compound, case, method, result
intermediate state in Si-N bond cleavage by H₃PO₄(aq) in SiCN modeled as the cluster Si(CH₂SiH₃)(OH)₂-NHSiH₃, "3 further explicit waters, etchant at 1 mol/L, associative path; at this point: adduct", B3LYP-D4/C-PCM, Si–N distance to the leaving group 2.113 Å
second transition state in the aqueous cleavage of the Si-N bond of Si(NH2)2F-NHSiH3 (a cluster model of silicon nitride) by acid hydrolysis with H3O⁺, "4 further explicit waters, etchant at 1 mol/L, associative path; at this point: H transfer", B3LYP-D4/C-PCM, Si–N distance to the leaving group 1.723 Å; imaginary-mode frequency ν_i (magnitude) 521 cm^-1
"transition state 2 of the Si(NH₂)₂F-NHSiH₃ + HF₂⁻ reaction in water (Si-N cleavage, silicon nitride cluster model)", "3 further explicit waters, etchant at 1 mol/L, associative path; at this point: Si-F forms", B3LYP-D4/C-PCM, Si–N distance to the leaving group 1.754 Å; imaginary-mode frequency ν_i (magnitude) 103 cm^-1; Si···F distance for the bond being formed 2.369 Å; attack angle relative to the bond to the leaving group 173 °
the second intermediate in the aqueous cleavage of the Si-N bond of Si(NH2)(OH)2-N(SiH3)2 (a cluster model of silicon nitride) by water (helped by H3PO4), "3 further explicit waters, etchant at 1 mol/L, associative path; at this point: adduct", B3LYP-D4/C-PCM, Si–N distance to the leaving group 1.759 Å
"first transition state (TS1) in the aqueous reaction of H2O with Si(NH₂)₃-NHBH₂ (SiBN model cluster, Si-N bond cleavage)", "3 further explicit waters, in pure water, associative path; at this point: Si-O forms", B3LYP-D4/C-PCM, Si–N distance to the leaving group 1.749 Å; imaginary-mode frequency ν_i (magnitude) 89 cm^-1; Si···O distance for the bond being formed 2.821 Å; attack angle relative to the bond to the leaving group 175 °
third intermediate in the aqueous cleavage of the Si-N bond of SiF3-NHSiH3 (a cluster model of silicon nitride) by NH3, "3 further explicit waters, etchant at 1 mol/L, associative path; at this point: adduct", B3LYP-D4/C-PCM, Si–N distance to the leaving group 1.942 Å; length of the new Si-O bond 1.734 Å; new bond–leaving group bond angle 93 °
fifth intermediate in the aqueous cleavage of the Si-N bond of Si(NH2)3-NHSi(NH2)3 (a cluster model of silicon nitride) by acid hydrolysis with H3O⁺, "3 further explicit waters, etchant at 1 mol/L, associative path; at this point: adduct", B3LYP-D4/C-PCM, Si–N distance to the leaving group 2.000 Å; length of the new Si-O bond 1.661 Å; new bond–leaving group bond angle 93 °
fifth transition state in the aqueous cleavage of the Si-N bond of Si(NH2)2(OH)-NHSiH3 (a cluster model of silicon nitride) by acid hydrolysis with H3O⁺, "3 further explicit waters, etchant at 1 mol/L, associative path; at this point: Si-N breaks", B3LYP-D4/C-PCM, Si–N distance to the leaving group 2.627 Å; imaginary-mode frequency ν_i (magnitude) 105 cm^-1
intermediate (INT) along the aqueous-phase pathway for Si–N bond breaking by F⁻ in the Si(OH)₃-NHBH₂ cluster model of SiBN, "3 further explicit waters, etchant at 1 mol/L, associative path; at this point: adduct", B3LYP-D4/C-PCM, Si–N distance to the leaving group 1.777 Å; length of the new Si-F bond 1.771 Å; new bond–leaving group bond angle 88 °
fourth intermediate in the aqueous cleavage of the Si-N bond of Si(NH2)2F-NHSiH3 (a cluster model of silicon nitride) by HF2⁻, "1 further explicit water, etchant at 1 mol/L, associative path; at this point: adduct", B3LYP-D4/C-PCM, Si–N distance to the leaving group 1.985 Å
first transition state in the aqueous cleavage of the Si-N bond of Si(NH2)2F-NH2 (a cluster model of silicon nitride) by water, "3 further explicit waters, in pure water, associative path; at this point: Si-O forms", B3LYP-D4/C-PCM, Si–N distance to the leaving group 1.740 Å; imaginary-mode frequency ν_i (magnitude) 111 cm^-1; Si···O distance for the bond being formed 2.357 Å; attack angle relative to the bond to the leaving group 82 °
fourth transition state in the aqueous cleavage of the Si-N bond of SiF3-N(SiH3)2 (a cluster model of silicon nitride) by HO2⁻ (keeping its O-O bond), "3 further explicit waters, etchant at 1 mol/L, associative path; at this point: Si-N breaks", B3LYP-D4/C-PCM, Si–N distance to the leaving group 2.517 Å; imaginary-mode frequency ν_i (magnitude) 98 cm^-1
first activated complex formed when an aqueous OH⁻ ion breaks the silicon–nitrogen bond of the SiCN model compound Si(NH₂)₃-N(CH₃)₂, "3 further explicit waters, etchant at 1 mol/L, associative path; at this point: Si-O forms and H transfer", B3LYP-D4/C-PCM, Si–N distance to the leaving group 1.816 Å; imaginary-mode frequency ν_i (magnitude) 441 cm^-1; Si···O distance for the bond being formed 2.262 Å; attack angle relative to the bond to the leaving group 179 °
the third intermediate in the aqueous cleavage of the Si-N bond of Si(NH2)2(OH)-NHSiH3 (a cluster model of silicon nitride) by HF2⁻, "3 further explicit waters, etchant at 1 mol/L, associative path; at this point: adduct", B3LYP-D4/C-PCM, Si–N distance to the leaving group 2.006 Å; length of the new Si-F bond 1.719 Å; new bond–leaving group bond angle 177 °
first intermediate in the aqueous cleavage of the Si-N bond of SiF2-NH in the ring SiF2NH(SiH2NH)2 (a cluster model of silicon nitride) by OH⁻, "3 further explicit waters, etchant at 1 mol/L, associative path; at this point: adduct", B3LYP-D4/C-PCM, Si–N distance to the leaving group 1.742 Å; length of the new Si-O bond 1.687 Å; new bond–leaving group bond angle 123 °
the sixth intermediate in the aqueous cleavage of the Si-N bond of Si(NH2)3-NHSi(CH3)3 (a cluster model of SiCN) by water (helped by H3PO4), "3 further explicit waters, etchant at 1 mol/L, associative path; at this point: adduct", B3LYP-D4/C-PCM, Si–N distance to the leaving group 1.932 Å